[PET-MAD-S 1.6 (machine-learned potential)] MgCl2, free-standing 2D crystal, strained +0.5% along both in-plane axes (remark: without LO-TO splitting): highest Γ-point phonon frequency = 386 cm-1
[DFT (PBEsol)] Ba2UAg2S5 in C2/m (remark: without LO-TO splitting): highest Γ-point phonon frequency = 311 cm-1
[DFT (r2SCAN)] Ag3Rh3Ni6Al4 in Cm (remark: without LO-TO splitting): highest Γ-point phonon frequency = 349 cm-1
[DFT (r2SCAN)] ZnHgSSe in P3m1, (10-10) in-plane biaxial strain of -1.5% (remark: without LO-TO splitting): highest Γ-point phonon frequency = 307 cm-1
[PET-OMat-S (machine-learned potential)] SrMn2N3 in Cmcm (remark: without LO-TO splitting): highest Γ-point phonon frequency = 758 cm-1
[optB86b-vdW] Ru2NiGeSi2 in P4/mmm (remark: without LO-TO splitting): highest Γ-point phonon frequency = 394 cm-1
[HSE06+D3] SnF4 in C2/c (remark: without LO-TO splitting): highest Γ-point phonon frequency = 554 cm-1
[PET-MAD-S 1.6 (machine-learned potential)] FrNa2Ag3Sb2 in R-3m (remark: without LO-TO splitting): highest Γ-point phonon frequency = 212 cm-1